Relaxed structures from a DFT study of Mn substituting for Ni at the coincidence interface of Si-terminated NiSi2(111) with O-terminated α-quartz SiO2(0001)

They can include metastable forms and reference structures, such as a clean host or a free molecule. Learned potentials proposed many of the starting structures, and made any amorphous part.

A periodic cell (MnNi36O48Si94, net moment 2 μB), relaxed in r2SCAN with the first 33 atoms held:
179
Lattice="9.52 3.2978 0 -7.616 6.5957 0 -0.1953 -0.3357 27.5296" pbc="T T T"
Si -4.753 6.442 22.61
Si -0.022 7.899 22.603
Si -1.244 3.285 22.786
Si 3.394 4.51 22.949
O 3.27 1.289 23.214
O 0.032 6.485 23.381
O -1.68 4.636 23.582
O -0.311 2.35 23.738
O 7.643 2.522 23.679
O -5.038 5.407 23.823
O 2.839 5.8 23.769
O 3.867 3.497 24.172
Si -0.934 5.776 24.534
Si 3.783 1.877 24.675
Si 0.15 2.378 25.323
Si 2.154 5.787 25.291
Si 0.15 8.963 25.319
Si -5.512 5.615 25.396
Si 5.957 5.669 25.535
Ni -1.815 7.686 25.906
Ni 2.075 1.288 26.141
Ni 4.016 4.518 26.146
Ni 0.282 4.607 26.116
Ni 2.062 7.893 26.2
Ni -1.741 1.216 26.251
Ni -3.65 4.499 26.314
Si 5.871 3.309 26.742
Si 0.188 0.184 26.756
Si 2.116 3.443 26.841
Si -1.652 3.479 26.819
Si -3.659 6.703 26.821
Si 3.953 6.721 26.774
Si 0.157 6.785 26.802
Si -1.549 8.127 0.723
Si 4.194 4.813 0.844
Si 0.419 4.879 0.847
Si -1.514 1.575 0.926
Si 2.297 1.585 0.859
Si 2.288 8.174 0.896
Si -3.374 4.896 0.963
Ni 6.1 3.722 1.636
Ni 4.213 7.029 1.634
Ni 0.394 0.482 1.696
Ni -1.471 3.769 1.719
Ni 2.3 3.769 1.722
Ni -3.42 7.085 1.71
Ni 0.368 7.079 1.672
Si 0.411 2.663 2.446
Si 4.198 2.666 2.429
Si 6.121 5.941 2.396
Si -5.325 5.951 2.398
Si -1.507 5.979 2.43
Si 2.283 5.976 2.394
Si 0.389 9.264 2.404
Si 0.387 0.465 4.005
Si -1.497 3.77 4.016
Si 2.299 3.757 4.01
Si 6.093 3.757 3.956
Si 4.2 7.048 3.962
Si -3.413 7.058 4
Si 0.391 7.071 3.976
Ni -5.32 5.934 4.737
Ni 2.292 5.973 4.733
Ni 6.102 5.959 4.733
Ni 0.377 9.268 4.738
Ni 0.398 2.655 4.786
Ni 4.202 2.656 4.763
Ni -1.5 5.971 4.767
Si 2.303 1.519 5.526
Si -1.537 1.572 5.529
Si -3.41 4.855 5.524
Si 0.419 4.874 5.536
Si 4.194 4.868 5.486
Si -1.509 8.16 5.539
Si 2.288 8.158 5.507
Si 0.395 2.641 7.104
Si 4.192 2.604 7.084
Si -1.455 5.983 7.102
Si 2.379 6.009 7.148
Si 0.36 9.263 7.079
Si -5.311 5.821 7.166
Si 6.012 6.009 7.151
Ni 4.19 4.753 7.736
Ni 2.292 1.491 7.807
Ni -1.543 1.571 7.811
Ni -3.308 4.906 7.798
Ni 0.441 4.858 7.822
Ni 2.212 8.189 7.767
Ni -1.513 8.16 7.856
Si 0.364 0.434 8.583
Si 2.314 3.715 8.562
Si -1.482 3.759 8.553
Si 6.076 3.761 8.599
Si -3.396 7.04 8.626
Si 0.402 7.064 8.669
Ni 4.211 7.05 8.819
Si 4.145 5.045 10.044
Si -1.533 1.467 10.148
Si 2.317 1.512 10.146
Si 2.507 8.029 10.128
Si -3.528 4.724 10.16
Si 0.397 4.894 10.18
Si -1.535 8.184 10.268
Ni 0.414 0.406 10.834
Ni -1.507 3.679 10.782
Ni 2.298 3.738 10.804
Ni 5.97 3.828 10.852
Ni -3.427 6.952 10.895
Mn 0.475 7.17 11.015
Ni 4.27 7.058 11.435
Si 4.133 2.546 11.588
Si 0.427 2.617 11.559
Si -1.466 5.91 11.598
Si -5.34 5.984 11.691
Si 7.909 2.835 11.817
Si 2.187 5.864 11.752
Si 6.207 5.912 11.754
Ni 4.07 4.778 12.461
Si -1.344 3.056 13.1
Si 4.054 6.693 13.677
Si 8.082 4.078 13.834
Si -0.931 5.258 13.84
Si 3.731 3.095 13.892
O 2.897 7.565 14.46
O -0.147 0.132 14.604
O 2.256 3.018 14.606
O 0.536 5.09 14.572
O 4.655 2.042 14.728
O -1.796 6.224 14.796
O 5.287 6.59 14.762
O 6.842 4.269 14.908
Si 2.179 8.677 15.406
Si 1.323 4.003 15.5
Si -2.589 7.349 15.635
Si 6.056 5.478 15.675
O 0.814 8.084 16.039
O -3.902 6.604 16.184
O 0.261 3.062 16.296
O -2.387 3.056 16.501
O 2.288 4.824 16.516
O 4.955 4.72 16.576
O -6.363 5.81 16.605
O -1.679 7.867 16.859
Si -1.002 3.224 17.316
Si -4.959 6.158 17.308
Si -0.164 8.184 17.322
Si 3.603 4.662 17.46
O -0.864 4.702 17.938
O 7.483 3.045 18.021
O -4.471 4.835 18.117
O 3.542 3.226 18.185
O 2.445 0.793 18.322
O 0.298 7.061 18.384
O -1.01 2.122 18.487
O 3.651 5.873 18.51
Si -0.312 5.73 19.061
Si 3.004 2.051 19.156
Si 7.892 4.096 19.182
Si 4.293 7.184 19.201
O 3.085 8.03 19.828
O 0.898 5.083 19.924
O -1.6 6.131 19.937
O 1.74 2.59 19.998
O -0.467 0.199 20.105
O 4.248 1.577 20.073
O 6.588 4.437 20.094
O -4.177 3.422 20.336
Si 1.114 3.786 20.878
Si -2.469 7.097 20.883
Si 2.307 8.981 20.861
Si 5.877 5.434 21.164
O -0.366 3.483 21.442
O -3.475 6.09 21.675
O 1.286 8.029 21.677
O -6.122 6.477 21.752
O -1.426 7.959 21.786
O 4.617 4.758 21.93
O 2.133 3.996 22.102
O -2.603 2.56 22.317

A periodic cell (MnNi36O48Si94, net moment 2 μB), relaxed in r2SCAN with the first 33 atoms held:
179
Lattice="9.52 3.2978 0 -7.616 6.5957 0 -0.1953 -0.3357 27.5296" pbc="T T T"
Si -4.753 6.442 22.61
Si -0.022 7.899 22.603
Si -1.244 3.285 22.786
Si 3.394 4.51 22.949
O 3.27 1.289 23.214
O 0.032 6.485 23.381
O -1.68 4.636 23.582
O -0.311 2.35 23.738
O 7.643 2.522 23.679
O -5.038 5.407 23.823
O 2.839 5.8 23.769
O 3.867 3.497 24.172
Si -0.934 5.776 24.534
Si 3.783 1.877 24.675
Si 0.15 2.378 25.323
Si 2.154 5.787 25.291
Si 0.15 8.963 25.319
Si -5.512 5.615 25.396
Si 5.957 5.669 25.535
Ni -1.815 7.686 25.906
Ni 2.075 1.288 26.141
Ni 4.016 4.518 26.146
Ni 0.282 4.607 26.116
Ni 2.062 7.893 26.2
Ni -1.741 1.216 26.251
Ni -3.65 4.499 26.314
Si 5.871 3.309 26.742
Si 0.188 0.184 26.756
Si 2.116 3.443 26.841
Si -1.652 3.479 26.819
Si -3.659 6.703 26.821
Si 3.953 6.721 26.774
Si 0.157 6.785 26.802
Si -1.545 8.128 0.722
Si 4.198 4.812 0.845
Si 0.425 4.878 0.848
Si -1.508 1.575 0.926
Si 2.301 1.584 0.859
Si 2.291 8.177 0.895
Si -3.368 4.895 0.963
Ni 6.106 3.723 1.637
Ni 4.217 7.031 1.631
Ni 0.4 0.484 1.7
Ni -1.465 3.77 1.721
Ni 2.307 3.766 1.726
Ni -3.414 7.085 1.708
Ni 0.372 7.08 1.673
Si 4.207 2.664 2.431
Si 6.126 5.943 2.393
Si -5.318 5.953 2.398
Si -1.502 5.98 2.433
Si 2.288 5.976 2.391
Si 0.396 9.265 2.406
Si 0.416 2.665 2.453
Si 0.396 0.468 4.01
Si -1.487 3.771 4.018
Si 2.311 3.752 4.014
Si 6.103 3.76 3.957
Si -3.405 7.057 3.998
Si 0.399 7.072 3.976
Si 4.205 7.051 3.959
Ni -5.31 5.937 4.736
Ni 2.299 5.97 4.727
Ni 6.108 5.963 4.727
Ni 0.387 9.27 4.741
Ni 0.407 2.659 4.797
Ni 4.219 2.651 4.768
Ni -1.493 5.971 4.77
Si 2.313 1.519 5.532
Si -1.532 1.576 5.531
Si -3.404 4.856 5.526
Si 0.428 4.878 5.541
Si 4.205 4.867 5.479
Si -1.494 8.16 5.547
Si 2.3 8.159 5.501
Si 0.405 2.639 7.118
Si 4.213 2.594 7.09
Si -1.45 5.98 7.102
Si 2.397 6 7.138
Si 6.019 6.012 7.147
Si 0.384 9.274 7.082
Si -5.304 5.829 7.169
Ni 4.203 4.745 7.727
Ni 2.307 1.495 7.812
Ni -1.543 1.577 7.813
Ni -3.302 4.907 7.802
Ni 0.45 4.87 7.83
Ni 2.232 8.18 7.757
Ni -1.483 8.154 7.871
Si 0.372 0.439 8.614
Si 2.325 3.713 8.557
Si -1.477 3.76 8.563
Si 6.088 3.763 8.598
Si -3.385 7.044 8.626
Si 0.435 7.074 8.642
Ni 4.229 7.032 8.814
Si 4.156 5.044 10.037
Si 2.564 8.042 10.114
Si -1.531 1.503 10.16
Si 2.339 1.519 10.165
Si -3.515 4.751 10.173
Si 0.39 4.912 10.174
Si -1.473 8.194 10.267
Ni -1.497 3.743 10.799
Ni 2.29 3.807 10.795
Mn 0.407 0.368 10.948
Ni 5.958 3.823 10.854
Ni -3.332 6.987 10.894
Ni 0.498 7.168 10.914
Ni 4.302 7.05 11.432
Si 0.453 2.647 11.563
Si 4.118 2.571 11.577
Si -1.39 5.969 11.648
Si 2.223 5.936 11.685
Si 6.229 5.915 11.748
Si -5.253 6.002 11.726
Si 7.858 2.796 11.789
Ni 4.056 4.783 12.476
Si -1.345 3.035 13.102
Si 4.049 6.69 13.678
Si 8.038 4.054 13.821
Si 3.729 3.09 13.898
Si -0.952 5.24 13.867
O 2.874 7.555 14.445
O -0.191 0.108 14.592
O 2.262 3.009 14.626
O 0.536 5.076 14.558
O 4.658 2.014 14.704
O 5.274 6.596 14.775
O 6.809 4.263 14.905
O -1.81 6.182 14.853
Si 2.154 8.663 15.397
Si 1.314 3.997 15.503
Si -2.606 7.339 15.646
Si 6.033 5.472 15.68
O 0.796 8.062 16.037
O -3.933 6.621 16.192
O 0.243 3.057 16.288
O -2.403 3.037 16.511
O 2.263 4.823 16.529
O 4.928 4.712 16.575
O -6.386 5.804 16.592
O -1.7 7.877 16.866
Si -1.014 3.215 17.315
Si -4.987 6.148 17.307
Si -0.179 8.178 17.323
Si 3.581 4.647 17.466
O -0.877 4.695 17.936
O 7.482 3.041 18.017
O -4.495 4.815 18.099
O 3.519 3.202 18.173
O 2.417 0.768 18.339
O 0.28 7.055 18.387
O -1.009 2.116 18.49
O 3.642 5.848 18.529
Si -0.318 5.718 19.059
Si 2.994 2.03 19.157
Si 7.892 4.089 19.181
Si 4.286 7.169 19.199
O 3.084 8.018 19.832
O 0.899 5.069 19.911
O -1.599 6.112 19.948
O 1.742 2.576 20.011
O -0.466 0.189 20.1
O 4.25 1.562 20.06
O 6.59 4.429 20.096
O -4.171 3.416 20.328
Si 1.114 3.78 20.878
Si -2.467 7.09 20.882
Si 2.309 8.975 20.861
Si 5.879 5.431 21.163
O -0.366 3.483 21.442
O -3.474 6.087 21.679
O -6.121 6.474 21.75
O 1.288 8.027 21.68
O -1.425 7.957 21.782
O 4.617 4.758 21.93
O 2.132 4 22.101
O -2.603 2.56 22.316

A periodic cell (MnNi36O48Si94, net moment 1.6 μB), relaxed in r2SCAN with the first 33 atoms held:
179
Lattice="9.52 3.2978 0 -7.616 6.5957 0 -0.1953 -0.3357 27.5296" pbc="T T T"
Si -4.753 6.442 22.61
Si -0.022 7.899 22.603
Si -1.244 3.285 22.786
Si 3.394 4.51 22.949
O 3.27 1.289 23.214
O 0.032 6.485 23.381
O -1.68 4.636 23.582
O -0.311 2.35 23.738
O 7.643 2.522 23.679
O -5.038 5.407 23.823
O 2.839 5.8 23.769
O 3.867 3.497 24.172
Si -0.934 5.776 24.534
Si 3.783 1.877 24.675
Si 0.15 2.378 25.323
Si 2.154 5.787 25.291
Si 0.15 8.963 25.319
Si -5.512 5.615 25.396
Si 5.957 5.669 25.535
Ni -1.815 7.686 25.906
Ni 2.075 1.288 26.141
Ni 4.016 4.518 26.146
Ni 0.282 4.607 26.116
Ni 2.062 7.893 26.2
Ni -1.741 1.216 26.251
Ni -3.65 4.499 26.314
Si 5.871 3.309 26.742
Si 0.188 0.184 26.756
Si 2.116 3.443 26.841
Si -1.652 3.479 26.819
Si -3.659 6.703 26.821
Si 3.953 6.721 26.774
Si 0.157 6.785 26.802
Si -1.551 8.13 0.722
Si 4.192 4.816 0.845
Si 0.42 4.882 0.847
Si -1.518 1.581 0.925
Si 2.293 1.59 0.859
Si 2.285 8.181 0.895
Si -3.375 4.902 0.963
Ni 6.098 3.725 1.636
Ni 4.212 7.036 1.632
Ni 0.387 0.491 1.694
Ni -1.473 3.776 1.72
Ni 2.301 3.773 1.728
Ni -3.424 7.092 1.71
Ni 0.366 7.083 1.67
Si 0.409 2.671 2.449
Si 4.199 2.67 2.436
Si 6.118 5.946 2.391
Si -5.332 5.96 2.393
Si -1.51 5.987 2.429
Si 2.282 5.982 2.393
Si 0.386 9.267 2.404
Si 0.374 0.478 4.004
Si -1.5 3.778 4.017
Si 2.301 3.764 4.016
Si 6.09 3.763 3.956
Si -3.422 7.067 3.999
Si 0.386 7.075 3.973
Si 4.196 7.06 3.96
Ni -5.337 5.95 4.728
Ni 2.292 5.986 4.73
Ni 6.098 5.964 4.727
Ni 0.37 9.27 4.737
Ni 0.395 2.669 4.792
Ni 4.207 2.662 4.776
Ni -1.509 5.979 4.764
Si 2.298 1.531 5.531
Si -1.541 1.578 5.522
Si -3.427 4.865 5.501
Si 0.416 4.891 5.528
Si 4.192 4.878 5.487
Si 2.282 8.17 5.514
Si -1.51 8.163 5.553
Si 4.199 2.61 7.099
Si 0.385 2.664 7.112
Si -1.475 5.981 7.099
Si 2.386 6.027 7.146
Si 6.009 6.021 7.149
Si 0.352 9.277 7.077
Si -5.338 5.852 7.154
Ni 4.188 4.763 7.736
Ni 2.289 1.514 7.812
Ni -1.549 1.575 7.803
Ni -3.351 4.924 7.76
Ni 0.444 4.893 7.809
Ni 2.2 8.209 7.783
Ni -1.505 8.154 7.882
Si -1.502 3.783 8.546
Si 0.359 0.461 8.583
Si 2.303 3.737 8.557
Si 6.079 3.768 8.596
Si -3.408 7.042 8.632
Si 0.41 7.076 8.657
Ni 4.183 7.057 8.83
Si 4.17 5.04 10.045
Si -3.581 4.747 10.125
Si -1.523 1.496 10.157
Si 2.327 1.545 10.155
Si 0.362 4.905 10.173
Si 2.472 8.083 10.154
Si -1.494 8.153 10.289
Ni 0.454 0.419 10.832
Mn -1.566 3.757 10.828
Ni 2.298 3.796 10.796
Ni 5.983 3.768 10.847
Ni -3.401 6.979 10.907
Ni 0.482 7.162 10.932
Ni 4.225 7.053 11.439
Si 0.398 2.645 11.515
Si 4.12 2.566 11.578
Si 7.975 2.8 11.736
Si 2.192 5.905 11.691
Si 6.198 5.874 11.733
Si -5.316 5.985 11.694
Si -1.401 5.979 11.691
Ni 4.084 4.78 12.468
Si -1.313 3.02 13.129
Si 4.061 6.674 13.688
Si 8.076 4.037 13.807
Si 3.75 3.073 13.891
Si -0.929 5.234 13.9
O 2.897 7.53 14.477
O -0.156 0.088 14.584
O 2.287 3.003 14.627
O 0.569 5.078 14.575
O 4.679 1.987 14.684
O 5.308 6.566 14.759
O 6.833 4.218 14.887
O -1.798 6.144 14.91
Si 2.166 8.649 15.409
Si 1.346 3.992 15.511
Si 6.069 5.437 15.663
Si -2.6 7.328 15.655
O 0.794 8.062 16.036
O -3.942 6.63 16.193
O 0.282 3.054 16.308
O -2.366 3.005 16.491
O 2.302 4.821 16.527
O 4.964 4.69 16.57
O -6.387 5.793 16.614
O -1.704 7.884 16.874
Si -0.992 3.206 17.316
Si -4.985 6.153 17.316
Si -0.18 8.181 17.323
Si 3.617 4.642 17.464
O -0.875 4.69 17.934
O 7.486 3.044 18.015
O -4.478 4.828 18.112
O 3.54 3.203 18.181
O 2.417 0.776 18.343
O 0.28 7.055 18.384
O -1 2.117 18.498
O 3.678 5.849 18.519
Si -0.32 5.718 19.056
Si 2.998 2.036 19.161
Si 7.9 4.086 19.183
Si 4.306 7.17 19.203
O 3.094 8.002 19.841
O 0.897 5.075 19.914
O -1.603 6.114 19.942
O 1.744 2.586 20.008
O -0.456 0.179 20.092
O 4.247 1.562 20.07
O 6.6 4.422 20.104
O -4.153 3.415 20.331
Si 1.113 3.785 20.878
Si -2.467 7.087 20.884
Si 2.314 8.966 20.86
Si 5.885 5.426 21.166
O -0.368 3.483 21.442
O -3.473 6.084 21.682
O -6.119 6.473 21.748
O 1.289 8.025 21.681
O -1.424 7.955 21.782
O 4.617 4.758 21.929
O 2.13 4.002 22.103
O -2.602 2.554 22.324

A slab (MnNi36O48Si94, net moment 1.2 μB), relaxed in r2SCAN with the first 33 atoms held:
179
Lattice="9.52 3.2978 0 -7.616 6.5957 0 0 0 39.83" pbc="T T F"
Si -4.753 6.442 14.971
Si -0.022 7.899 14.964
Si -1.244 3.285 15.147
Si 3.394 4.51 15.31
O 3.27 1.289 15.575
O 0.032 6.485 15.743
O -1.68 4.636 15.944
O 0.027 9.118 16.041
O -0.311 2.35 16.1
O 2.839 5.8 16.13
O -5.038 5.407 16.185
O 3.867 3.497 16.533
Si -0.934 5.776 16.896
Si 3.783 1.877 17.036
Si 0.15 2.378 17.685
Si 2.154 5.787 17.652
Si 0.15 8.963 17.681
Si -5.512 5.615 17.757
Si 5.957 5.669 17.897
Ni -1.815 7.686 18.267
Ni 2.075 1.288 18.502
Ni 4.016 4.518 18.508
Ni 0.282 4.607 18.478
Ni 7.779 4.514 18.612
Ni 2.062 7.893 18.561
Ni -3.65 4.499 18.675
Si 0.188 0.184 19.118
Si 5.871 3.309 19.104
Si 3.953 6.721 19.136
Si 2.116 3.443 19.202
Si -1.652 3.479 19.181
Si -3.659 6.703 19.183
Si 0.157 6.785 19.164
O 6.505 5.007 6.505
O -1.656 6.461 6.523
O 3.004 8.065 6.526
O 1.874 3.209 6.596
O 7.273 3.971 7.478
O 2.552 2.159 7.619
O 3.392 6.956 7.632
O -1.048 5.493 7.662
Si 6.285 5.1 8.103
Si -2.12 6.652 8.062
Si 2.559 8.285 8.065
Si 1.56 3.321 8.178
O -3.592 6.272 8.537
O 1.032 8.22 8.512
O 0.143 2.888 8.778
O 4.916 4.621 8.773
O -2.544 2.989 8.96
O -6.207 6.035 9.019
O -1.567 7.859 8.977
O 2.236 4.481 9.08
Si -0.122 8.193 9.633
Si -1.127 3.172 9.734
Si -4.748 6.308 9.657
Si 3.676 4.714 9.796
O -0.961 4.663 10.332
O 2.79 1.166 10.354
O 7.365 3.019 10.396
O 3.722 6.17 10.491
O -4.417 5.145 10.742
O 0.254 7.021 10.686
O 3.824 3.559 10.925
O -1.152 2.112 10.955
Si -0.327 5.698 11.404
Si 3.159 2.212 11.526
Si 4.392 7.217 11.526
Si 7.907 3.995 11.574
O 0.9 5.053 12.248
O 1.782 2.581 12.304
O 9.21 3.342 12.251
O -1.567 6.122 12.338
O 3.191 7.809 12.407
O 4.254 1.543 12.491
O 5.472 6.489 12.482
O 6.724 4.207 12.67
Si 1.131 3.76 13.208
Si 2.363 8.912 13.216
Si -2.459 7.064 13.277
Si 5.928 5.337 13.523
O -0.34 3.454 13.808
O 1.259 8.06 14.025
O -3.474 6.051 14.055
O -6.126 6.487 14.113
O -1.447 7.94 14.195
O 4.628 4.769 14.309
O 2.152 3.991 14.434
O -2.62 2.598 14.682
Si -1.747 7.788 20.621
Si 0.227 4.539 20.741
Si 4 4.476 20.739
Si 2.102 1.247 20.752
Si 7.813 4.535 20.818
Si 2.093 7.837 20.787
Si -3.57 4.55 20.857
Ni 5.904 3.387 21.528
Ni 4.014 6.693 21.527
Ni 0.198 0.147 21.586
Ni -1.667 3.432 21.607
Ni 2.107 3.434 21.617
Ni -3.622 6.739 21.601
Ni 0.173 6.743 21.558
Si 0.215 2.329 22.332
Si 4.003 2.323 22.307
Si -5.525 5.613 22.292
Si -1.701 5.642 22.309
Si 2.085 5.64 22.285
Si 5.924 5.608 22.277
Si 0.195 8.929 22.289
Si 5.896 3.423 23.849
Si 0.19 0.14 23.899
Si -1.687 3.438 23.905
Si 2.112 3.425 23.906
Si -3.615 6.705 23.892
Si 0.197 6.742 23.867
Si 4.004 6.715 23.857
Ni 4.013 2.299 24.637
Ni -5.528 5.594 24.636
Ni -1.689 5.636 24.642
Ni 2.096 5.648 24.627
Ni 5.91 5.63 24.612
Ni 0.18 8.943 24.619
Ni 0.21 2.337 24.673
Si 4.003 4.526 25.339
Si 2.1 1.186 25.413
Si -3.603 4.528 25.401
Si 0.223 4.546 25.437
Si 7.795 4.551 25.413
Si -1.695 7.821 25.426
Si 2.077 7.831 25.419
Si 3.995 2.237 26.964
Si 0.185 2.337 27.004
Si -1.642 5.633 26.985
Si 5.816 5.693 27.048
Si 0.154 8.963 26.96
Si -5.529 5.478 27.067
Si 2.2 5.691 27.051
Ni 4.002 4.387 27.57
Ni 2.071 1.158 27.691
Ni 0.253 4.549 27.73
Ni -3.495 4.595 27.665
Ni 7.788 4.566 27.691
Ni -1.686 7.813 27.74
Ni 1.964 7.883 27.695
Si 2.116 3.383 28.445
Si 0.154 0.133 28.517
Si 5.903 3.438 28.466
Si -3.612 6.722 28.511
Si -1.675 3.452 28.567
Si 0.194 6.714 28.598
Ni 4.007 6.709 28.558
Si 3.978 4.673 29.829
Si 2.093 1.212 30.046
Si -3.737 4.428 30.005
Si 2.21 7.744 30.017
Si 0.171 4.536 30.128
Si 7.83 4.482 30.063
Si -1.711 7.817 30.123
Ni 2.142 3.443 30.669
Ni 5.838 3.429 30.699
Ni -7.372 6.662 30.788
Ni -3.65 6.708 30.773
Mn -1.72 3.382 30.902
Ni 0.21 6.76 30.893
Ni 3.887 6.616 31.049
Si -1.75 5.642 31.547
Si 3.911 2.212 31.628
Si -5.504 5.58 31.635
Si 0.162 8.973 31.614
Si 0.278 2.251 31.685
Si 5.943 5.674 31.71
Si 1.939 5.505 31.836
Ni 4.105 4.393 32.176
Si 2.059 3.442 33.121
Si 6.296 3.588 33.136
Si -1.57 2.191 33.2
Si -2.647 4.222 33.209
Si 4.386 7.069 33.316

A slab (MnNi36O48Si94, net moment 4.3 μB), relaxed in r2SCAN with the first 33 atoms held:
179
Lattice="9.52 3.2978 0 -7.616 6.5957 0 0 0 39.83" pbc="T T F"
Si -4.753 6.442 14.971
Si -0.022 7.899 14.964
Si -1.244 3.285 15.147
Si 3.394 4.51 15.31
O 3.27 1.289 15.575
O 0.032 6.485 15.743
O -1.68 4.636 15.944
O 0.027 9.118 16.041
O -0.311 2.35 16.1
O 2.839 5.8 16.13
O -5.038 5.407 16.185
O 3.867 3.497 16.533
Si -0.934 5.776 16.896
Si 3.783 1.877 17.036
Si 0.15 2.378 17.685
Si 2.154 5.787 17.652
Si 0.15 8.963 17.681
Si -5.512 5.615 17.757
Si 5.957 5.669 17.897
Ni -1.815 7.686 18.267
Ni 2.075 1.288 18.502
Ni 4.016 4.518 18.508
Ni 0.282 4.607 18.478
Ni 7.779 4.514 18.612
Ni 2.062 7.893 18.561
Ni -3.65 4.499 18.675
Si 0.188 0.184 19.118
Si 5.871 3.309 19.104
Si 3.953 6.721 19.136
Si 2.116 3.443 19.202
Si -1.652 3.479 19.181
Si -3.659 6.703 19.183
Si 0.157 6.785 19.164
O 6.503 4.999 6.496
O -1.652 6.474 6.514
O 3.001 8.057 6.517
O 1.879 3.215 6.588
O 7.272 3.97 7.475
O 2.551 2.164 7.614
O 3.394 6.955 7.628
O -1.047 5.505 7.653
Si 6.282 5.102 8.094
Si -2.118 6.663 8.052
Si 2.559 8.285 8.056
Si 1.559 3.327 8.17
O -3.592 6.285 8.524
O 1.034 8.219 8.508
O 0.138 2.899 8.763
O 4.914 4.625 8.765
O -2.547 2.995 8.944
O -6.206 6.041 9.003
O -1.566 7.869 8.97
O 2.234 4.485 9.074
Si -4.748 6.31 9.644
Si -0.12 8.195 9.628
Si -1.132 3.179 9.72
Si 3.675 4.714 9.791
O -0.97 4.668 10.323
O 2.784 1.162 10.353
O 7.371 3.02 10.394
O 3.72 6.166 10.492
O -4.414 5.139 10.72
O 0.25 7.02 10.679
O -1.155 2.117 10.94
O 3.823 3.554 10.914
Si -0.329 5.697 11.398
Si 3.159 2.209 11.521
Si 4.382 7.227 11.517
Si 7.897 4.008 11.568
O 0.898 5.046 12.236
O 1.785 2.578 12.305
O 9.189 3.367 12.275
O -1.564 6.119 12.339
O 3.171 7.838 12.369
O 4.259 1.54 12.482
O 5.45 6.514 12.497
O 6.7 4.228 12.647
Si 1.131 3.76 13.204
Si 2.354 8.923 13.214
Si -2.457 7.064 13.274
Si 5.919 5.351 13.519
O -0.338 3.456 13.809
O 1.263 8.058 14.028
O -3.473 6.054 14.056
O -6.124 6.484 14.111
O -1.445 7.941 14.191
O 4.628 4.773 14.311
O 2.153 3.995 14.43
O -2.618 2.599 14.675
Si -1.743 7.789 20.62
Si 0.229 4.542 20.743
Si 4.002 4.474 20.739
Si 2.104 1.249 20.752
Si 7.818 4.538 20.819
Si 2.096 7.836 20.788
Si -3.569 4.552 20.856
Ni 5.91 3.389 21.524
Ni 4.016 6.691 21.525
Ni 0.203 0.146 21.585
Ni -1.667 3.437 21.604
Ni 2.108 3.435 21.619
Ni -3.62 6.741 21.593
Ni 0.178 6.746 21.565
Si 0.214 2.331 22.328
Si 4.008 2.326 22.303
Si -5.519 5.611 22.289
Si -1.7 5.647 22.311
Si 2.089 5.641 22.292
Si 5.927 5.609 22.281
Si 0.198 8.933 22.294
Si 5.902 3.428 23.846
Si 0.197 0.137 23.896
Si -1.689 3.447 23.901
Si 2.113 3.425 23.909
Si -3.611 6.711 23.883
Si 0.207 6.747 23.872
Si 4.007 6.71 23.856
Ni 4.02 2.305 24.631
Ni -5.515 5.588 24.631
Ni 2.104 5.643 24.641
Ni 5.912 5.633 24.615
Ni -1.688 5.651 24.642
Ni 0.187 8.952 24.629
Ni 0.199 2.337 24.666
Si 2.103 1.187 25.38
Si -3.593 4.528 25.409
Si 4.012 4.524 25.367
Si 0.221 4.55 25.426
Si 7.789 4.554 25.43
Si -1.689 7.836 25.43
Si 2.086 7.832 25.414
Si 4.006 2.246 26.953
Si 0.189 2.328 26.985
Si -1.638 5.667 26.974
Si 5.808 5.692 27.04
Si 0.169 8.978 26.969
Si -5.511 5.462 27.061
Si 2.213 5.692 27.064
Ni 2.08 1.149 27.646
Ni 4.015 4.38 27.616
Ni 0.237 4.549 27.72
Ni -3.466 4.592 27.683
Ni 7.784 4.576 27.729
Ni 1.978 7.886 27.691
Ni -1.675 7.847 27.757
Si 2.102 3.366 28.383
Si 0.179 0.126 28.5
Si -1.669 3.45 28.541
Si 5.902 3.453 28.524
Si -3.599 6.741 28.478
Si 0.207 6.729 28.569
Ni 4 6.716 28.55
Si 3.927 4.603 29.91
Si 2.104 1.175 29.987
Si -3.751 4.47 29.99
Si 2.276 7.721 30.027
Si 7.841 4.467 30.066
Si 0.156 4.558 30.081
Si -1.676 7.861 30.132
Ni 2.013 3.388 30.584
Ni -3.612 6.729 30.735
Ni 5.819 3.483 30.811
Ni -7.365 6.65 30.776
Ni -1.688 3.395 30.859
Ni 0.249 6.74 30.86
Ni 4.022 6.583 31.063
Si 3.894 2.348 31.535
Si -1.702 5.703 31.54
Si 0.211 8.951 31.636
Si 0.346 2.192 31.678
Si 2.054 5.479 31.668
Si -5.458 5.602 31.657
Si 6.019 5.655 31.669
Si 2.115 3.31 33.011
Mn 4.2 4.635 32.994
Si -1.451 2.263 33.17
Si 6.551 3.666 33.222
Si -2.535 4.268 33.151
Si 4.601 7.186 33.318
